Simulation summary

With r2SCAN meta-GGA, we obtain for Hg3ZnSeTe3 (space group Pmm2) a lowest zone-center optical phonon frequency (negative if imaginary) of 17.04 cm^-1.
With N12-SX, we obtain for In4GaP3As2 (space group R3m) (+3% uniaxial strain along [11-20]) a computed minimum direct band gap of 0.667 eV.